Simulation summary

Within B3LYP-D4/C-PCM with no outer waters, the aqueous [Ga(OH)4]⁻ ion (tetrahedral, singlet) is found to have a r(Ga-OH) of 1.868 angstrom. Within B3LYP-D4/C-PCM with no outer waters, [Ga(OH)2(H2O)4]+ in aqueous media (octahedral, singlet) is found to have a r(Ga-OH) of 1.859 angstrom, a shortest Ga–OH2 bond length of 2.105 angstrom and a longest Ga–OH2 bond length of 2.128 angstrom.